Calculated properties

[r²SCAN] Cu2CrSe4, sheet: a = 5.417 angstrom, vertical distance between the top and bottom atoms = 2.765 angstrom
[r²SCAN] CoNi5S8 [F-43m], Se substituting for S (next to 4 Ni), 6.25% Se: a = 9.392 angstrom, doped-site bond distance d_avg, averaged over the 4 nearest neighbours = 2.334 angstrom, relative change in volume per atom = 1.090 %
[r²SCAN] L12 Pt3Ag [Pm-3m, no. 221], Y-for-Ag substitution, 12.5% Y-doped: a = 3.987 angstrom, doped-site bond distance d_avg, averaged over the 12 nearest neighbours = 2.852 angstrom, relative change in volume per atom = 1.395 %
[r2SCAN+D3(BJ)] Hf3SnS8 [P2/m]: a = 5.910 angstrom, lattice parameter b = 3.634 angstrom, unit-cell edge length c = 12.65 angstrom, crystal density = 5.564 g/cc, average nearest-neighbor distance = 2.533 angstrom, β angle of the conventional unit cell = 90.59 °
[r2SCAN+D3(BJ)] TaWMo2Se8 [Imm2, no. 44]: a = 3.341 angstrom, lattice parameter b = 25.86 angstrom, unit-cell edge length c = 5.787 angstrom
[r²SCAN] famatinite-type Cu3AsSe4, P-for-Se substitution, substituted fraction x = 1/16: a = 5.535 angstrom, unit-cell edge length c = 11.04 angstrom, doped-site bond distance d_avg, averaged over the 4 nearest neighbours = 2.245 angstrom, relative change in volume per atom = -1.264 %
[r2SCAN+rVV10] galena (PbS), Ag-for-Pb substitution, substituted fraction x = 1/16: a = 5.894 angstrom, doped-site bond distance d_avg, averaged over the 6 nearest neighbours = 2.882 angstrom, relative change in volume per atom = -2.661 %
[HSE] Ag2In2S3Te [C2], As substituting for S (site 2 of 2), 1 in 12: a = 13.10 angstrom, lattice parameter b = 6.015 angstrom, unit-cell edge length c = 6.170 angstrom, doped-site bond distance d_avg, averaged over the 4 nearest neighbours = 2.617 angstrom, relative change in volume per atom = 0.599 %
[r2SCAN+rVV10] ScGe2BiSe5 [P3m1, no. 156]: a = 3.890 angstrom, unit-cell edge length c = 17.39 angstrom
[r²SCAN] CoIrF6 [R-3, no. 148]: a = 4.991 angstrom, unit-cell edge length c = 13.62 angstrom
[r²SCAN] In4Ga2P3Sb3 [C2]: a = 18.09 angstrom, lattice parameter b = 6.113 angstrom, unit-cell edge length c = 6.070 angstrom
[r²SCAN] AlGaN2 [Cm]: a = 5.449 angstrom, lattice parameter b = 3.146 angstrom, unit-cell edge length c = 10.18 angstrom, crystal density = 4.744 g/cc, average nearest-neighbor distance = 1.909 angstrom, mean Ga–neighbor distance (4 nearest neighbors) = 1.940 angstrom